First-principles data

Within ωB97M-V//ωB97X-D3(BJ), dissociative electron capture by gaseous HNO3 to give HONO⁻ and atomic oxygen (parent molecule: nitric acid) (remark: not checked against measurements) is found to have a thermochemical threshold energy at 0 K of 2.80 eV. In2O3 (Ia-3) with La on 3.12% of the In sites (9.5×10²⁰ cm⁻³) (periodic array of neutral dopants, site beside 6 O, at the undoped r2SCAN lattice, site symmetry 2, no spin-orbit coupling) was studied in LAK on r2SCAN geometries (remark: not checked against measurements; another form is close in energy, and other methods may prefer it), where its dopant scattering potential for electrons (rms matrix element times cell volume, between states 0.62 Å⁻¹ apart and 1.21 eV from the band edge) equals 51 eV Å³. Within PBEsol + transition-state theory with r2SCAN vibrations, the Si vacancy on Rh/Si-terminated MnP-type RhSi(010) (ideal cut) (remark: the same calculation in r2SCAN missed its lab check on pure metals' adatoms; a lower path may exist) is found to have a log10 of the defect's own diffusion coefficient in cm²/s at 300 °C (along [100]) of -13.8, a log10 of the surface mass-transport diffusivity δD in cm³/s at 100 °C (along [100], stoichiometric crystal) of -39.4, a log10 of the surface mass-transport diffusivity δD in cm³/s at 300 °C (along [100], stoichiometric crystal) of -28.7 and a log10 of the surface mass-transport diffusivity δD in cm³/s at 400 °C (along [100], stoichiometric crystal) of -25.7. gas-phase SH⁺ formation via e⁻ + AsCl2(SH) → AsCl2 + SH⁺ + 2e⁻ was studied in r2SCAN-D4//ωB97X-D3(BJ) (remark: not checked against measurements), where its thermochemical threshold energy at 0 K equals 12.81 eV.